interstitial H in amorphous In-Ga-Zn-O with an In:Ga:Zn atomic ratio of 4:1:1 (averaged over O sites with 2 In + 2 Zn neighbours) was studied in r2SCAN (remark: a learned potential made the glass; not checked against measurements), where its energy relative to the average O site (charge +1) equals -0.09 eV.

interstitial H in amorphous InGaZnO4 (cooled at 270 K/ps) (mean over O sites bonded to 2 In + 1 Ga + 1 Zn) was studied in r2SCAN (remark: a learned potential made the glass; not checked against measurements), where its energy relative to the average O site (charge +1) equals 0.13 eV.

missing oxygen atom in amorphous In-Zn oxide with an In-to-Zn atomic ratio of 2:1 (avg. over O positions bonded to 3 In) was studied in r2SCAN (remark: a learned potential made the glass; not checked against measurements), where its energy relative to the average O site (charge +2) equals 0.02 eV.

missing oxygen atom in amorphous In-Zn oxide with an In-to-Zn atomic ratio of 1:5 (averaged over O sites with 1 In + 3 Zn neighbours) was studied in r2SCAN (remark: a learned potential made the glass; not checked against measurements), where its energy relative to the average O site (charge +2) equals 0.09 eV.

interstitial H in amorphous In-Ga-Zn-O with an In:Ga:Zn atomic ratio of 4:2:3 (mean value for oxygen positions surrounded by 2 In, 1 Ga and 1 Zn) was studied in r2SCAN (remark: a learned potential made the glass; not checked against measurements), where its energy relative to the average O site (charge +1) equals 0.18 eV.

interstitial H in amorphous In-Ga-Zn oxide (In:Ga:Zn = 1:3:6) (mean over O sites bonded to 1 Ga + 2 Zn) was studied in r2SCAN (remark: a learned potential made the glass; not checked against measurements), where its energy relative to the average O site (charge +1) equals -0.18 eV.

oxygen vacancy in amorphous In–Ga–Zn–O (In:Ga:Zn = 1:2:1) (mean value for oxygen positions surrounded by 1 In, 2 Ga and 1 Zn) was studied in r2SCAN (remark: a learned potential made the glass; not checked against measurements), where its energy relative to the average O site (charge +2) equals -0.31 eV.

Within r2SCAN, interstitial H in amorphous In-Ga-Zn oxide (In:Ga:Zn = 2:3:1) (mean over O sites bonded to 2 Ga + 2 Zn) (remark: a learned potential made the glass; not checked against measurements) is found to have an energy relative to the average O site (charge +1) of 0.11 eV.